Computed values

Ruddlesden-Popper Sr3Mn2O7 by r²SCAN+U -> average Bader volume per Sr atom 15.4 Å³, average Bader volume per Mn atom 6.5 Å³, average Bader volume per O atom 12.2 Å³
Cs2SeF6 in P-3m1 by r2SCAN -> average Bader volume per Cs atom 33.5 Å³, average Bader volume per Se atom 9.6 Å³, average Bader volume per F atom 15.8 Å³
EuZrP2 in R-3m by r2SCAN -> average Bader volume per Eu atom 18.5 Å³, average Bader volume per Zr atom 13.9 Å³, average Bader volume per P atom 27.2 Å³
SrZr3O4F6 in Fm-3m by r2SCAN -> average Bader volume per Sr atom 16.6 Å³, average Bader volume per Zr atom 9.4 Å³, average Bader volume per O atom 11.6 Å³, average Bader volume per F atom 11.9 Å³
CsRbCdGe in Amm2 by r2SCAN -> average Bader volume per Cs atom 42.2 Å³, average Bader volume per Rb atom 33.5 Å³, average Bader volume per Cd atom 37.0 Å³, average Bader volume per Ge atom 45.9 Å³
Sc3BSb in Pm-3m by r2SCAN -> average Bader volume per Sc atom 12.2 Å³, average Bader volume per B atom 20.9 Å³, average Bader volume per Sb atom 41.7 Å³
franklinite (zinc ferrite) by r²SCAN+U -> average Bader volume per Zn atom 10.8 Å³, average Bader volume per Fe atom 7.5 Å³, average Bader volume per O atom 12.4 Å³
TaRu2Zn in P4/mmm by r2SCAN -> average Bader volume per Ta atom 12.6 Å³, average Bader volume per Ru atom 17.0 Å³, average Bader volume per Zn atom 11.1 Å³
C16H20BrN in P21 by r²SCAN+rVV10 -> average Bader volume per C atom 9.1 Å³, average Bader volume per H atom 6.7 Å³, average Bader volume per N atom 15.9 Å³, average Bader volume per Br atom 37.2 Å³
NaAgBiBr5 in C2/c by r²SCAN+rVV10 -> average Bader volume per Na atom 10.3 Å³, average Bader volume per Ag atom 23.4 Å³, average Bader volume per Bi atom 22.1 Å³, average Bader volume per Br atom 38.6 Å³
CuInZrS3 in Cmcm by r2SCAN -> average Bader volume per Cu atom 12.3 Å³, average Bader volume per In atom 25.8 Å³, average Bader volume per Zr atom 12.5 Å³, average Bader volume per S atom 25.4 Å³
Cs6Au2OBr2 in C2/m by r²SCAN+rVV10 -> average Bader volume per Cs atom 39.3 Å³, average Bader volume per Au atom 50.8 Å³, average Bader volume per O atom 20.3 Å³, average Bader volume per Br atom 46.1 Å³